| Formula | Space group | Case | measured | Functional | E_form [eV/atom] |
|---|---|---|---|---|---|
| orthorhombic La₅Al₁₁ | Imm2, orthorhombic | - | - | r2SCAN meta-GGA | -0.44 |
| hexagonal MnCoGe₂ | P6/mmm, hexagonal | - | - | r2SCAN meta-GGA | -0.06 |
| monoclinic Hf₂WO₇ | P2₁/c, monoclinic | - | - | r2SCAN+rVV10 | -3.19 |
| orthorhombic Al₂GeSb₂ | Pmm2, orthorhombic | - | - | r2SCAN+rVV10 | -0.16 |
| orthorhombic LaMg₃N₃ | Pnma, orthorhombic | without spin polarization | - | r2SCAN meta-GGA | -0.96 |
| orthorhombic In₂O | Pbcm, orthorhombic | - | - | r2SCAN meta-GGA | -0.99 |
| NdNiO2 | P4/mmm | - | - | r2SCAN meta-GGA | -2.38 |
| rhombohedral Al₂SnAs₂ | R3m, rhombohedral | - | - | r2SCAN+rVV10 | -0.38 |
| Tc4Os3Al | Pmma | - | - | r2SCAN meta-GGA | -0.11 |
| monoclinic Cr₂SnO₅ | C2/c, monoclinic | - | - | r2SCAN+U+rVV10 | -2.20 |
| monoclinic P₂O₅ | C2/c, monoclinic | - | P4O10 (phase not stated): formation enthalpy = -713.2 kcal/mol (298 K, relative to white phosphorus) | r2SCAN meta-GGA | -2.08 |
| orthorhombic FeGeS₂ | C222, orthorhombic | - | - | r2SCAN+rVV10 | -0.40 |